Calculated properties

With r2SCAN, we obtain for In7P6Sb (space group R3m) (+3% shear strain between [1-100] and [11-20]) a theoretical band gap of 0.00 eV.
With r2SCAN, we obtain for tetragonal Cu2WTiGe4 (space group P4mm) a theoretical band gap of 0.00 eV.
Calculations on monoclinic Zn4SrBaO6 (space group C2/m) with LDA (VWN) yield a theoretical band gap of 1.41 eV.
Calculations on rhombohedral BaNa4Sb2 (space group R-3m) with GW (G0W0@PBEsol) yield a theoretical band gap of 1.42 eV.